According to hybrid DFT (HSE06), Fe2CoMn3 [P2/m] (-1% biaxial strain in the (010) plane) has a net magnetization of 0.0 Bohr magnetons per atom.
At the HSE03 level, the Mn-Co-Pt compound MnCo2Pt9 [P4/mmm] shows a net magnetization of 0.9 Bohr magnetons per atom.
At the DFT (r2SCAN) level, the Ni-Fe-Co compound Ni5FeCo4 [P4/mmm] shows a net magnetization of 1.4 Bohr magnetons per atom.
According to DFT (r2SCAN), Pu2Pt2Sn [P4/mbm] has a net magnetization of 2.0 Bohr magnetons per atom.
At the r2SCAN+SOC level, the Mn-Al compound MnAl2 [P4/mmm] shows a net magnetization of 0.6 Bohr magnetons per atom.
According to DFT (LDA), WVSTe3 [P3m1] (ferromagnetic configuration) has a net magnetization of 0.1 Bohr magnetons per atom.
At the TM level, CrSb2O6 [P4_2/mnm] shows a net magnetization of 0.3 Bohr magnetons per atom.
At the MS0 level, epsilon carbide (Fe3C) ((0001) biaxial strain, ε∥ = -2.25%, ε⊥ = 0) shows a net magnetization of 1.5 Bohr magnetons per atom. In the lab, unstrained Fe3C (cementite, Pnma) shows a saturation moment per atom of 1.2 μB (291 K, average per Fe atom at 18 C).
At the DFT (r2SCAN) level, the strontium iridium rhodium oxide SrIrRhO6 [P-31m] shows a net magnetization of 0.1 Bohr magnetons per atom.
According to PBEsol+SOC, the europium palladium boride EuPd3B [Pm-3m] has a net magnetization of 1.3 Bohr magnetons per atom.
At the TM level, the Sc-Fe-Tl-Sn compound Sc2FeTl4Sn2 [I4/mmm] (remark: doubtful: the cell isn't fully relaxed) shows a net magnetization of 0.2 Bohr magnetons per atom.
According to DFT-PBEsol, the barium lanthanum iridium oxide Ba2LaIrO6 [C2/m] ((001) plane strained biaxially by +0.5%) has a net magnetization of 0.2 Bohr magnetons per atom.
At the OFR2 level, the manganese rhodium tungsten oxide MnRh2WO8 [Cmmm] ((100) plane strained biaxially by -2.4%) shows a net magnetization of 0.3 Bohr magnetons per atom.
According to HISS, Nb2MnFeIr2Al2 [P-4m2] (+0.75% biaxial strain in the (001) plane) (remark: doubtful: the cells may be in different spin or electronic states, so their differences needn't come from the stated change) has a net magnetization of 0.1 Bohr magnetons per atom.
At the DFT-PBEsol level, MnSnGe [I4mm] (spins up-up-down-down) shows a net magnetization of 0.0 Bohr magnetons per atom.
At the DFT-PBEsol level, Mn6S3SeTe2 [Cm] (same cell size and shape as Zn6S3SeTe2) (remark: doubtful: the cells may differ in a second way, such as a distortion that only some of them made, so their differences needn't come from the stated change) shows a net magnetization of 2.2 Bohr magnetons per atom.
According to DFT (LDA), C30H15IN9 [P1] (under 2 GPa pressure) has a net magnetization of 0.0 Bohr magnetons per atom.
At the DFT-PBEsol level, the Mn-Co-Ga compound Mn3Co4Ga [I4_1/amd] shows a net magnetization of 1.5 Bohr magnetons per atom.
At the EV93 level, the zinc thallium iron oxide Zn3TlFeO6 [R3m] shows a net magnetization of 0.3 Bohr magnetons per atom.
According to DFT-PBEsol, Co3Cu [P-6m2] has a net magnetization of 1.2 Bohr magnetons per atom.
At the r2SCAN+rVV10 level, the strontium yttrium iron oxide SrYFe2O5 [P4/mmm] shows a net magnetization of 0.9 Bohr magnetons per atom.
At the DFT (r2SCAN) level, the Mn-Ru-Li compound MnRu2Li [Fm-3m] (remark: not the ground state; doubtful) shows a net magnetization of 0.5 Bohr magnetons per atom.
At the DFT (r2SCAN) level, CaNi2O3 [Pmmn] (on the lattice of CaCu2O3) shows a net magnetization of 0.2 Bohr magnetons per atom.
At the BEEF-vdW level, Ni2Pd8Ga [C2/m] shows a net magnetization of 0.3 Bohr magnetons per atom.